| formula | symmetry | method | bulk elastic modulus [GPa] |
|---|---|---|---|
| tetragonal FeHfSi | P4/nmm | HISS | 159 |
| monoclinic YBa2SrTe4 | P2/m | PBEsol | 41 |
| tetragonal Ti4N3 | I4/mmm | GFN1-xTB (tight binding) | 213 |
| tetragonal GaMnV | I4mm | PBEsol | 200 |
| monoclinic C2HgN2Se2 | P21/c | rVV10 | 17 |
| La2Rh4FeP3 | P-4m2 | PBEsol | 170 |
| tetragonal Ti2Sr2P2OF2 | I4/mmm | PBEsol | 88 |
| hexagonal Zr4C2PSe | P-6m2 | PBEsol | 175 |
| trigonal Cu2YbLiP2 | P-3m1 | r2SCAN | 93 |
| hexagonal Ag5Ta | P-62m | PET-OMat-S (machine-learned potential) | 114 |
| Rb3NaAg2Bi2 | Pm | r2SCAN | 16 |
| H8Co3P2O12 | P21/c | PBEsol | 75 |